PBE predicts that La2MnN2Cl2 [I4/mmm, #139] has a density of states within about 0.2 eV of the Fermi level of 0.381 states/eV per atom, a spin polarisation near the Fermi level of -73.07 % and a largest spin moment on one atom of 3.269 μB.
r²SCAN+rVV10 gives NaPAsI [P4mm, #99] (remark: doubtful: it includes the strain energy of another functional's geometry) a formation energy of -0.33 eV/atom.
PET-OMat-S (machine-learned potential) gives double perovskite K2AgSbCl6 a volume of 30.6 Å³/atom.
PBE+D3(BJ) gives ordered Ga0.25Al0.75N [P-43m, #215] a volume of 10.7 Å³/atom.
HSE06@PBE predicts that ordered CdS0.75Se0.25 [P3m1, #156] has a calculated smallest direct gap of 1.552 eV.
LDA gives SnPtSe4 [C2/m] a density of states within about 0.2 eV of the Fermi level of 0.149 states/eV per atom.
r²SCAN+rVV10 predicts that Hf2WMo3N6 [P3m1] has a density of states within about 0.4 eV of the Fermi level of 0.387 states/eV per atom.
SCAN gives MoRe2O9 [P4/mmm] a density of states within about 0.4 eV of the Fermi level of 0.165 states/eV per atom.
TPSS predicts that Hf2Ti2TaN5 [R3m, #160] has a density of states within about 0.2 eV of the Fermi level of 0.356 states/eV per atom.
PBE0 gives Al7P4As2Sb [P1, #1] (in the Ga7P4As2Sb lattice) a calculated band gap of 1.99 eV.
PBE gives ordered Cd0.5Zn0.5O [P3m1, #156] (remark: doubtful: it includes the strain energy of another functional's geometry) a formation energy of -1.19 eV/atom.
PBE+U gives Cs6Fe2O5 [C2/m, #12] a lattice constant a of 7.543 Å, a lattice constant b of 12.58 Å, a lattice constant c of 7.457 Å and a β of the conventional cell of 95.10 °.
PBE gives titanium nitride a density of states within about 0.2 eV of the Fermi level of 0.429 states/eV per atom, a mean Fermi velocity of 6.962 10⁵ m/s, a shear modulus (Hill average) of 187.0 GPa, a Young's modulus (Hill average) of 458.5 GPa, an elastic constant C11 of 583.2 GPa and an elastic constant C12 of 126.8 GPa. Measurements on TiN (Fm-3m) find a shear modulus of 173 GPa (Brillouin scattering), a Young's modulus of 450 GPa (298 K), a C11 of 625 GPa (cubic) and a C12 of 171 GPa (cubic).
PBE+D3(BJ) predicts that InAg7O4 [P2/m, #10] has a formation energy of -0.08 eV/atom.
PBE+D3(BJ) predicts that LiSe2O2Cl [Imm2, #44] (in the LiS2O2Cl lattice) has a mean electron effective mass of 1.20 m_e.
HSE06@PBE predicts that θ-Al2O3 [C2/m] (-1.6% uniaxial strain along [010]) has a calculated band gap of 6.80 eV. In experiments on unstrained Al2O3 (θ, C2/m), the band gap is 7.4 eV.
Tersoff (force field) predicts that Ge3Si [P-6m2] has a lowest optical phonon at the zone centre (negative if imaginary) of 76.30 cm⁻¹.
PBE gives A15 vanadium-gallium [Pm-3n, #223] a volume of 13.8 Å³/atom.
PBEsol gives ZnCl2 [Pnnm] a calculated smallest direct gap of 3.200 eV.
rev-vdW-DF2 gives SnZnSe2 [R-3m, #166] a volume of 27.5 Å³/atom.
PET-OMat-S (machine-learned potential) predicts that BaHfCr2O7 [Imma, #74] has a volume of 12.5 Å³/atom.
PBEsol gives Al5YN6 [P4/mmm, #123] a hole mass (harmonic mean over directions) of 0.218 m_e.
vdW-DF-cx gives HfTaGe2Si2 [C2] a formation energy of -0.43 eV/atom.
PET-OMat-S (machine-learned potential) predicts that ordered Cd0.5Zn0.5Te [P3m1, #156] has a volume of 32.9 Å³/atom.